crystal, symmetry, functional, incompressibility [GPa]
AuSn, Pnma, r2SCAN, 80
TiAlB4, Immm, r2SCAN, 225
CaLaMo2O8, I-4, r2SCAN+U, 98
Sc3AuZn2, P4/mmm, r2SCAN, 91
La2YNi9, R-3m, r2SCAN, 129
Eu3GaO6, Cmc21, r2SCAN, 133
CaPdSn, Pnma, r2SCAN, 73
Rh3Sn7, Im-3m, r2SCAN, 111
Cu2InAlSeS3, P1, r2SCAN, 76
C4H7NO2S, P212121, r2SCAN+rVV10, 20
NaNb3Cl8, R-3m, r2SCAN, 26
ZnSbF7, Imma, r2SCAN, 18
Ca6AgGa2, P42/mnm, r2SCAN, 31
vanadium oxydibromide, Immm, r2SCAN+U+rVV10, 46
GaAlV2O6, R3, r2SCAN+U, 229
KEuGeS4, P21, r2SCAN+rVV10, 24
Cu2ZnSiTe2Se2, Fmm2, r2SCAN, 62
BaAg9Zn3, C2/m, r2SCAN, 77
CuTa2O6, Immm, r2SCAN, 204
CoRuO4, P21/c, r2SCAN+U, 214
LuMn2Ge2, I4/mmm, r2SCAN, 82
Y2PtAuAl4, Amm2, r2SCAN, 105
ZrMnCu4, F-43m, r2SCAN, 139
Ta4In, C2/m, r2SCAN, 176